First-principles data

r2SCAN+D3(BJ)-ATM+SOC run on Pt2AuZn7 in P3m1, (11-20) surface, 8.5 Å film finished: calculated band gap = 0.00 eV